DFT results

We ran r²SCAN on GaAl₃As₃Sb (space group #8) and found that its me* is 0.29 m₀.
We ran r²SCAN on CaWO₄ (space group #13) and found that its average of the 6 shortest interatomic distances from the Ca site is 2.367 Å.
We ran GAM on MgSc₂Se₄ (space group #121) and found that its ε(0) is 8.9.
When Au (space group #225) (+3% (111) biaxial strain) is calculated with LDA (remark: doubtful), the E_strain is 13.27 meV/atom.
We ran r²SCAN on Ir₃Zn (space group #139) and found that its basal-plane ρλ is 9.302 10⁻¹⁶ Ω m² and its product of resistivity and electron mean free path along the c direction is 13.57 10⁻¹⁶ Ω m².
We ran HSE12s on Re₂FeSn₃ (space group #65) and found that its total magnetic moment per atom is 0.64 μB/atom.
When ZnPtSn (space group #216) is calculated with PBEsol, the ΘD (elastic) is 185.5 K.
When Bi₃Tl₃Se₂STe₃ (space group #8) is calculated with LDA, the atomic volume is 29.9 Å³/atom.
When NbNi (space group #123) is calculated with PET-OMat-S (machine-learned potential) (remark: without LO-TO splitting), the top zone-centre optical mode is 233 cm^-1.
When Pb₂SSe (space group #141) (under 2 GPa pressure) is calculated with SevenNet-l3i5 (machine-learned potential), the min. optical phonon freq. at Γ (imag. as negative) is 26.18 cm^-1.
We ran PBEsol on Cu2GaAlS2Se2 (space group C2) (remark: without LO-TO splitting) and found that its top zone-centre optical mode is 412 cm^-1.
When In₂GaAsBi₂ (space group #8) is calculated with PBEsol+D3(BJ), the density of states within about 0.2 eV of the Fermi energy is 0.409 states/eV per atom.
When Ba7CaCd2 (space group P1) is calculated with PBEsol, the ΔEf is -0.12 eV atom⁻¹.
We ran v2-sregTM on CsPdI3 (space group C2/m) and found that its hole conductivity effective mass (directional harmonic mean) is 1.779 m₀.
In experiments on BP (cubic, F-43m), the formation enthalpy is -115.5 kJ/mol (298 K). We ran PET-OMAD-S (machine-learned potential) on wurtzite BP (space group #186) and found that its ΔEf is -0.43 eV atom⁻¹.
We ran r²SCAN on KAgZn₃O₄ (space group #8) and found that its min. optical phonon freq. at Γ (imag. as negative) is -41.78 cm^-1.
When ZrAuAg2 (space group I4/mmm) is calculated with PET-OMat-S (machine-learned potential), the Hill-averaged shear modulus GH is 31.95 GPa, the isotropic Young's modulus in the Voigt–Reuss–Hill (VRH) scheme is 87.86 GPa, the c11 is 142.5 GPa, the c12 is 120.8 GPa, the c13 is 99.94 GPa and the c33 is 134.8 GPa.
We ran PET-OMAD-S (machine-learned potential) on ScRhH₆ (space group #166) and found that its min. optical phonon freq. at Γ (imag. as negative) is -157.4 cm^-1.
We ran WC on GaVO₄ (space group #13) (at the lattice parameters of InVO₄) and found that its calculated minimum vertical band gap is 1.546 eV.
When HfZrSnS₆ (space group #8) (+1% (001) biaxial strain) is calculated with evGW0@PBEsol, the calculated E_gap is 1.54 eV.
When Ba₃SrGa₄Si₄ (space group #187) is calculated with HSE06, the c33 is 84.94 GPa, the c44 is 39.13 GPa, the frequency of the highest optical mode at Γ in the computed cell is 360.4 cm^-1, the enthalpy of mixing ΔH_mix from the P6̄m2 end members SrGaSi and BaGaSi is 5.923 meV/atom, the VRH Poisson's ratio is 0.187 and the vL (polycrystal) is 4.851 km/s.
When YOsGe3 (space group I4mm) is calculated with rev-vdW-DF2, the atomic volume is 19.8 Å³/atom.
When SrPdAl₃ (space group #42) is calculated with SCAN+rVV10, the calculated E_gap is 0.00 eV.
We ran r²SCAN on Ca₂ZnTe₂S (space group #71) and found that its min. optical phonon freq. at Γ (imag. as negative) is -123.2 cm^-1, its direction-averaged optical dielectric constant is 6.890 and its zero-frequency electronic refractive index (directional average) is 2.625.
We ran PBEsol on HfTi₃N₄ (space group #47) and found that its λep is 0.686 and its average distance an electron travels between collisions at 300 K is 4.071 nm.
When Ba₂CaCdC₄O₁₂ (space group #6) is calculated with SevenNet-l3i5+D3(BJ) (machine-learned potential) (remark: doubtful: the cell is unstable against strain in DFT), the Hill-averaged shear modulus GH is 23.50 GPa, the isotropic Young's modulus in the Voigt–Reuss–Hill (VRH) scheme is 62.48 GPa, the VRH Poisson's ratio is 0.330, the vL (polycrystal) is 4.734 km/s, the polycrystalline shear wave velocity is 2.387 km/s and the ΘD (elastic) is 335.2 K.
When Tl₃OCl (space group #12) is calculated with r2SCAN+rVV10, the atomic volume is 24.9 Å³/atom.
When HfPdTe₄ (space group #164) is calculated with PBEsol, the min. optical phonon freq. at Γ (imag. as negative) is 27.08 cm^-1, the basal-plane resistivity due to electron-phonon scattering at 300 K is 32.52 μΩ cm, the phonon-limited electrical resistivity ρc at 300 K is 58.23 μΩ cm, the λep is 0.272 and the average distance an electron travels between collisions at 300 K is 11.71 nm.
When GaAl₃PAs₃ (space group #8) (-1% (010) biaxial strain) is calculated with r²SCAN (remark: without LO-TO splitting), the top zone-centre optical mode is 428 cm^-1.
We ran r²SCAN on NaLiCa₂AsP (space group #6) (superlattice, 2/2 stacking) and found that its atomic volume is 25.1 Å³/atom.
We ran PET-OMAD-S (machine-learned potential) on CaMg₂P₂ (space group #164) and found that its atomic volume is 21.1 Å³/atom.
We ran r²SCAN on Ca2SSe (space group R-3m) (-0.75% biaxial strain in the (0001) plane) and found that its a-axis lattice constant is 4.086 Å, its unit cell dimension c is 20.29 Å, its calculated density is 3.247 g/cm^3, its mean distance to the closest neighbouring atom is 2.885 Å, its minimum first-shell distance around Ca is 2.868 Å and its longest Ca–X distance (X = first-shell neighbor) is 2.937 Å.